According to DD-PBE0 on HSE06 geometries, an interstitial H atom neighboring a vacancy on the N sublattice (H_i–V_N) in c-boron nitride (charge +1, spin 1/2, about C3v symmetry, nucleus: B with 1 H at 1.22 Å and 3 N at 1.54 Å, 1.22 Å from the atom with the most spin) has an isotropic ¹¹B hyperfine coupling constant of 139 MHz, an axial part b of the boron-11 hyperfine tensor (where A∥ = a + 2b) of 19.1 MHz, a nuclear quadrupole coupling constant of ¹¹B of -0.66 MHz and a spin density integrated over the atom's Voronoi cell of 0.132 electrons.